First-principles data

Crystal & Symmetry & Case & Theory & Remark & Result \\
\hline
In2B2PAs3 & Cm & -1.5% biaxial strain in the (010) plane & GAM & - & computed bandgap energy 0.0 eV \\
Y3Pd2Mg4 & C2/m & - & PET-OMAD-S (machine-learned potential) & - & E_form -0.4 eV/atom \\
C14H12F12I2N2 & P-1 & - & r²SCAN+D3(BJ) & without LO-TO splitting & ω_max(Γ) 3115 cm⁻¹ \\
BrClSc2Te2 & Cm & - & r²SCAN+rVV10+SOC & - & computed bandgap energy 1.7 eV \\
AlCo2Sc2 & Immm & - & DFT (PBEsol) & - & atomic volume 15 Å³ per atom \\
Cs3Rb2AuSbAs & R3m & - & PET-OMAD-S (machine-learned potential) & - & arithmetic mean of the Voigt and Reuss shear moduli 8.02 GPa; isotropic Young's modulus in the Voigt–Reuss–Hill (VRH) scheme 20.64 GPa; elastic stiffness c11 29.59 GPa; elastic stiffness c12 13.23 GPa; elastic stiffness c13 5.01 GPa; elastic stiffness c33 39.84 GPa \\
AsB2Ga2N3 & Imm2 & on the lattice of Al2B2N3As & HLE16 & - & computed Eg (direct) 2.090 eV \\
Ba2SiO4 (barium orthosilicate) & P2_1/m & -2.4% biaxial strain in the (100) plane & hybrid DFT (HSE06) & - & largest Si–ligand distance in the first coordination shell 1.639 Å; strain component in the direction normal to (100) 2.236 % \\
Fe9Hf2Sc & R-3m & +4.5% biaxial strain in the (0001) plane & DFT (r2SCAN) & - & total magnetic moment per atom 1.5 μ_B/atom \\
S2Te4V3 & P3m1 & no spin & v2-sregTM & - & electronic DOS in a window of about ±0.4 eV centered on the Fermi energy 0.904 states/eV per atom \\
SSbSc2 & R-3m & on the lattice of Sc2BiS & hybrid DFT (HSE06) & - & elastic stiffness c13 51.55 GPa; elastic stiffness c33 138.9 GPa; elastic stiffness c44 62.11 GPa; Poisson's ratio νH in the Hill approximation 0.224; longitudinal acoustic velocity (polycrystalline average) 5.535 km s⁻¹; S-wave velocity of the polycrystalline material 3.299 km s⁻¹ \\
AlMg2Y & Fm-3m & - & DFT (PBEsol) & without LO-TO splitting & ω_max(Γ) 263 cm⁻¹ \\
CoFe4Mn2Ni5 & Pmm2 & - & PET-OMat-S (machine-learned potential) & - & lowest zone-center optical phonon frequency (negative if imaginary) 49.07 cm⁻¹ \\
Mo4Nb3Ru2 & P-3m1 & - & DFT (r2SCAN) & - & bulk modulus 246 GPa \\
HfO8Ta2Ti & P2/m & at 2.5 GPa & TASK & - & total magnetic moment per atom 0.2 μ_B/atom \\
Bi2Se6Sn3 & P-31m & - & PET-MAD-S 1.6 (machine-learned potential) & - & atomic volume 30 Å³ per atom \\